1. AgGeTe3 (Cc): r²SCAN+rVV10 average volume per atom 30.8 A^3/atom
2. YCuAsO (P4/nmm): r²SCAN average volume per atom 16.3 A^3/atom
3. Cu7Ge3 (C2/m): r²SCAN average volume per atom 12.8 A^3/atom
4. NaTlWCl6 (P-31c): r²SCAN+U+rVV10 average volume per atom 29.2 A^3/atom
5. K2Cu2PaS4 (C2/m): r²SCAN average volume per atom 22.3 A^3/atom
6. C11H12AgBrN2 (P-1): r²SCAN+rVV10 average volume per atom 10.0 A^3/atom
7. Rh3Bi14 (Fddd): r²SCAN+rVV10 average volume per atom 28.1 A^3/atom
8. Hf4Ir2In5 (P2/m): r²SCAN average volume per atom 20.9 A^3/atom
9. Ba2SbI (R-3m): r²SCAN+rVV10 average volume per atom 45.2 A^3/atom
10. ScTaAl2 (Pmmm): r²SCAN average volume per atom 17.7 A^3/atom
11. ErAlGe (Cmcm): r²SCAN average volume per atom 19.7 A^3/atom
12. MnRh3In2 (Cmmm): r²SCAN average volume per atom 15.7 A^3/atom